the reaction Al(CH3)(Cp)* → Al(Cp)* + CH3* on Al/Ru-terminated RuAl(110) by r²SCAN+rVV10//rev-vdW-DF2 (remark: this method puts whole depositions too far uphill; an adsorbate's ring lies on the surface, and has nearly left its metal; the slab's lower magnetic state isn't used) → reaction energy E_rxn, non-interacting separate adsorbates 0.32 eV
adsorbed AlClI2 → adsorbed AlI2 + adsorbed Cl on θ-CuAl2(101) with Al/Cu termination by optB88-vdW//rev-vdW-DF2 (remark: this method puts whole depositions too far uphill) → reaction energy E_rxn, non-interacting separate adsorbates 0.11 eV
reaction IrCp(CO)* → Ir(CO)* + (Cp)* on Ir(100) by optB88-vdW//rev-vdW-DF2 (remark: this method puts whole depositions too far uphill; an adsorbate's ring lies on the surface, and has nearly left its metal) → reaction energy E_rxn, non-interacting separate adsorbates -0.46 eV
the reaction Al(CH3O)I2* → Al(CH3O)I* + I* on Al-terminated D023-ZrAl3(110) by RPBE//rev-vdW-DF2 (remark: this method puts whole depositions too far uphill) → reaction energy E_rxn, non-interacting separate adsorbates -0.13 eV